Computed values

| compound | space group | system | method | remark | result |
|---|---|---|---|---|---|
| IGZO | P2/m, monoclinic | Hf-F pair (Hf_{In}–Fᵢ), cation-ordered structure, In site coordinated by 6 O, average distance 2.19 Å, total magnetic moment 1 μB for q = +1 and 0 μB for q = 0, metastable configuration for q = +1 | DD-r2SCAN | such values missed their lab check | vertical photoluminescence energy for electron capture at charge +1 1.03 eV; vertical absorption energy for exciting a valence band electron to the defect at charge +1 3.05 eV |
| reaction Pt(Cp)* + O* → Pt* + cyclo[CH(O)CHCHCHCH]* on Pt(111) | - | - | RPBE//rev-vdW-DF2 | this method puts whole depositions too far uphill | reaction energy with each species adsorbed separately 0.87 eV |
| germanium | - | As–vacancy pair (As_{Ge}–V_{Ge}), total magnetization (μB): 1 for q = -2, 0 for q = -3 | DD-r2SCAN | less sure for a partly filled level; depends on the cell's size; such barriers missed their lab check, and real ones can be far lower | classical electron-capture energy barrier from the crossing of the configuration-coordinate curves, initial charge -2 0.02 eV; electron capture barrier from Marcus theory (initial charge state -2) 0.03 eV; Marcus-theory energy barrier to hole capture, initial charge -3 1.47 eV |
| amorphous Ga₂O₃ (a-Ga₂O₃) | - | O atom (bonded to 3 Ga; 3.13 Å from the defect) at interstitial H (charge -1; as a hydroxyl; nearest metals Ga at 2.4 Å, Ga at 2.5 Å, Ga at 2.7 Å, Ga at 2.9 Å and Ga at 3.2 Å) | r2SCAN meta-GGA | not checked against measurements; a learned potential made the glass; metals trap two of the electrons; includes a lasting rearrangement of the glass; without the cell's charged background, about 0.2 eV higher per unit of positive charge; with the core hole its sign may differ | initial-state O 1s core-level binding energy shift relative to the O average in the defect-free film 0.28 eV; initial-state O 1s core-level binding energy shift relative to the same atom in the defect-free structure -0.27 eV |
| tetragonal SrTiO₃(001) with TiO₂ termination, initially bare, after uptake of 14.9 HCl/nm² | - | cell area 1.21 nm² | r2SCAN+rVV10 | a rebuilt layer, which a real surface needn't reach | average Bader charge before modification on lifted surface O bonded to 1 added H -1.26 e; mean net Bader charge after modification, lifted surface O atoms bonded to 1 added H atoms -1.27 e; mean length of the intact back bonds to Sr, Ti before the modification (lifted surface O bonded to 1 H of the added atoms) 2.064 Å; mean length of the intact back bonds to Sr, Ti after the modification (lifted surface O bonded to 1 H of the added atoms) 2.140 Å |
| CH3OH adsorbed on Ru(0001) precovered with 2.9 CH2CHCH2 per nm² | - | 1.02 nm² cell | optB88-vdW//rev-vdW-DF2 | the same calculation in rev-vdW-DF2 missed its lab check on clean surfaces; it binds differently on the clean surface | weakening of adsorption relative to the clean surface (positive if weaker) 0.15 eV |
| sapphire (alumina) | - | Hf-Si pair (Hf_{Al}–Si_{Al}), charge 0, C3 symmetry, atom: the defect's Si, with 3 O as neighbours | HSE06 at r2SCAN's lattice | - | Einstein frequency along the stiffest axis (all other atoms fixed) 545 cm-1 |
| a (111) superlattice of perovskite BaTiO3 and CaTiO3 | - | 3 and 1 cation planes in turn, stress-free, space group P1, pseudocubic axes a ≤ b ≤ c | DFT (PBEsol) | not checked against measurements; the cell is polar, so this may be a frozen ferroelectric's response | point-charge polarization with formal ionic charges 31.7 μC cm⁻² |
| amorphous MgSiO3 | - | reaction Mg-O + H2 → Mg-H + H-O of one molecule with one Mg-O bond, at one 2.21 Å bond picked as typical, with the attacked Mg bonded to 5 O, and the leaving O to 2 Si and 1 Mg at angles of 90° and 120° to the bond | PBE0-D3(BJ) on r2SCAN+rVV10 geometries | a learned potential made the glass | theoretical supercell bandgap at the Γ point prior to insertion of the molecule 6.18 eV; theoretical supercell band gap at Γ with the unreacted molecule nearby 6.08 eV; theoretical cell bandgap at the Γ point after the reaction 5.83 eV |
| SiHCl₃* → SiHCl₂* + Cl* reaction on CO-precovered (6.2 CO/nm²) RuSi(110) of CsCl type with Ru/Si termination | - | A = 0.97 nm² | rev-vdW-DF2 | this method missed its lab check on clean surfaces' barriers; DFT didn't follow the whole path; the clean surface's value is doubtful | coverage-induced shift of the transition-state energy from its clean-surface value, both relative to the gas phase 0.53 eV |
| In-Ga-Zn oxide (amorphous, 1:1:4 metal atomic ratio) | - | O atom (of those within 4 Å) whose 1s level changes most at an O vacancy holding two H (charge 0) | r2SCAN meta-GGA | such values missed their lab check; a learned potential made the glass; some sites include a lasting rearrangement of the glass | average absolute ¹⁷O quadrupole coupling constant C_Q for 6 sites 2.49 MHz; lowest absolute value of C_Q(¹⁷O) across 6 sites 1.99 MHz; 6-site maximum of the magnitude of C_Q = eQV_zz/h for O-17 3.15 MHz; ¹⁷O C_Q magnitude std. dev. (1σ, 6 sites) 0.45 MHz |
| amorphous Ta₂O₅ with an areal OH density of 4.7 groups/nm² | - | reaction O-H* + AlCl3 → O-AlCl2* + HCl (first ligand exchange), surface supercell of 1.27 nm² | r2SCAN+rVV10 | this method missed its lab check on barriers; a higher saddle may lie on the way; one patch of a glass that a learned potential made; other bonds change too | activation barrier relative to the adsorbed state 1.19 eV |
| Pbcn HfO₂ (011) slab in vacuum (8 cation layers) | - | Miller indices referred to a 4.9 × 5.7 × 5.2 Å cell, 3 H₂O adsorbed per 38 Å² surface cell on each side | r2SCAN on r2SCAN+rVV10 geometries | not checked against measurements | energy measured from the monoclinic (P21/c) bulk and a reservoir of free H₂O at 0 K 47.9 meV per cation; energy of the uncleaved crystal above the bulk monoclinic phase (space group P21/c) 92.7 meV per cation |
| gold | Fm3̄m, cubic | substitutional Cr atom | r2SCAN meta-GGA | - | QTAIM atomic charge q(Cr) 1.04 e; Cr site moment, m(Cr) 3.83 Bohr magnetons; minimum Cr-Au distance 2.88 Å |
| amorphous In-Zn-O with In:Zn = 1:2 | - | O atom (bonded to 1 In and 3 Zn; 3.62 Å from the defect) at an O vacancy holding one H (charge -1; as H on metal; the missing O was bonded to 4 Zn; nearest metals Zn at 1.6 Å, Zn at 1.6 Å, Zn at 1.8 Å, Zn at 2.1 Å and Zn at 3.3 Å) | r2SCAN meta-GGA | not checked against measurements; a learned potential made the glass; it may ionize in a larger cell; metals trap two of the electrons, and in HSE06 such forms are almost never as stable as charge +1; without the cell's charged background, about 0.2 eV higher per unit of positive charge; with the core hole its sign may differ | initial-state O 1s core-level binding energy shift relative to the O average in the defect-free film -0.20 eV; initial-state O 1s core-level binding energy shift relative to the same atom in the defect-free structure -0.09 eV |
| In-Ga-Zn oxide (amorphous, 3:2:1 metal atomic ratio) | - | Ga atom (neighbours O at 1.83, 1.85, 1.87 and 1.90 Å; nearest metal In at 3.11 Å; 2.25 Å from the defect) at interstitial H (charge +1; as a hydroxyl; nearest metals Ga at 2.2 Å, Ga at 2.4 Å, Zn at 2.5 Å, In at 3.0 Å and In at 3.0 Å) | r2SCAN ΔSCF | not checked against measurements; a learned potential made the glass; without the cell's charged background, about 0.2 eV higher per unit of positive charge | ΔE_B(Ga 2p) with respect to the pristine-film Ga average 0.64 eV |
| gas-phase oxidative addition of HF to RhH(CO)₃ to form RhH₂F(CO)₃ | - | - | PBE0-D3(BJ)//ωB97X-D3(BJ) | the same calculation in ωB97M-V missed its lab check on activation energies | enthalpy of activation at 298 K (singlet pathway, from separated reactants) 138.6 kJ/mol |
| a-SiO₂ with 4.1 surface OH sites per nm² | - | band of the O-H stretch of OH bonded to Hf (the lower in wavenumber of 2 such; one mode per cell) at the reacting site after the step O-H* + O-Hf(OH)3* → (O)2Hf(OH)2* + H2O (earlier: HfCl4 binds at O-H and loses Cl as HCl, then H2O replaces the grafted group's Cl with OH, releasing HCl (three times)), simulation cell of 1.5 nm² | r2SCAN+rVV10 | not checked against measurements; one small patch, and a learned potential made the glass; the product may have lower forms | IR band intensity per simulation cell (electric field along the surface normal) 4.2 km/mol |
| Ga dangling bond (backed by two As and one O) with Si in place of the Ga near the interface of Al2O3 on Ga-terminated GaAs(001) | - | 0.5 Å into GaAs from its cation-terminated (001) underside, which forms interface 2 with Al₂O₃ | r2SCAN meta-GGA | one site in one model; one charge is only metastable; the same calculation in HSE06 missed its lab check | defect transition level (+2/+1) above E_V of GaAs -0.42 eV; defect transition level (0/-2) above E_V of GaAs 1.57 eV |
| aqueous conversion of [VOF(OH)(H2O)3] (distorted octahedral, doublet) to [VOF(OH)(H2O)2] (trigonal bipyramidal, doublet) | - | balancing H2O in the liquid state | LC-ωPBE-D3(BJ)/SMD//B3LYP-D4 with no outer waters | not checked against measurements | Gibbs energy change under standard-state conditions at 25 °C -21.0 kJ/mol |
| m-zirconia | - | Si-Ti pair (Si_{Zr}–Ti_{Zr}), charge +1, spin 1/2, about C1 symmetry, nucleus: O with 1 Si at 1.67 Å and 2 Zr at 2.46 to 2.64 Å, 2.14 Å from the atom with the most spin | HSE06 hybrid DFT | a lower, rearranged state exists | ¹⁷O isotropic hyperfine coupling constant -74.6 MHz; electron–nuclear dipolar coupling constant T for ¹⁷O (A∥ = A_iso + 2T) -66.9 MHz; e²qQ/h for ¹⁷O 6.73 MHz; EFG asymmetry (V_xx − V_yy)/V_zz 0.35; integrated spin magnetization in the atom's Voronoi volume 0.405 electrons; integrated s spin density inside the atomic PAW sphere 0.012 electrons |
| In-Ga-Zn oxide (amorphous, 2:3:1 metal atomic ratio) | - | In atom (neighbours O at 2.08, 2.08, 2.12, 2.16 and 2.23 Å; nearest metal Ga at 3.08 Å; 2.07 Å from the defect) at an O vacancy (charge +2; the missing O was bonded to 2 In and 1 Ga; nearest metals In at 2.1 Å, In at 2.4 Å, Ga at 2.8 Å, Ga at 3.1 Å and Zn at 3.3 Å) | LAK ΔSCF on r2SCAN geometries | not checked against measurements; a learned potential made the glass; includes a lasting rearrangement of the glass; without the cell's charged background, about 0.2 eV higher per unit of positive charge | ΔE_B(In 3d) with respect to the pristine-film In average 0.14 eV |
| rutile tin dioxide | P4₂/mnm, tetragonal | Ga-Ta pair (Ga_{Sn}–Ta_{Sn}), charge +1, spin 1/2, about Cs symmetry, nucleus: Ga with 5 O at 1.94 to 2.16 Å, part of the defect, 2.16 Å from the atom with the most spin | HSE06 hybrid DFT | the isotropic part lacks core polarization | ⁶⁹Ga principal hyperfine coupling constant (smallest in magnitude) -33.3 MHz; gallium-69 hyperfine parameter along the principal axis of second-strongest coupling -34.9 MHz; ⁶⁹Ga principal hyperfine coupling constant (largest in magnitude) -36.4 MHz |
| additional W atom in organosilicate glass (SiCOH) containing one CH3 group for every three Si | - | electron chemical potential at midgap | DD-PBE0 on r2SCAN geometries | not checked against measurements; the glass is a bond-switching model; a higher charge may be more stable; no lower charge was tried; this method may prefer other sites | equilibrium charge state 1 e |